Calculated properties

- freestanding (001)-oriented Hf0.5Zr0.5O2 thin film 12 cation layers thick, cut from the ferroelectric orthorhombic Pca2_1 phase, c-axis polarization, plane-by-plane Hf/Zr alternation, 1×2 surface supercell, 1 extra O²⁻ on the positive surface and as many missing from the negative surface per 53 Å²: r²SCAN+rVV10 (remark: not checked against measurements) relative change in interlayer spacing from the bulk value for cation layers 1 and 2 (layer 1 at the positive face of the polarisation) 1.2 %, relative change in interlayer spacing from the bulk value for cation layers 2 and 3 (layer 1 at the positive face of the polarisation) -1.3 %, relative change in interlayer spacing from the bulk value for cation layers 3 and 4 (layer 1 at the positive face of the polarisation) -1.1 %, relative change in interlayer spacing from the bulk value for cation layers 4 and 5 (layer 1 at the positive face of the polarisation) -0.2 %, relative change in interlayer spacing from the bulk value for cation layers 5 and 6 (layer 1 at the positive face of the polarisation) -0.2 %, relative change in interlayer spacing from the bulk value for cation layers 6 and 7 (layer 1 at the positive face of the polarisation) -0.1 %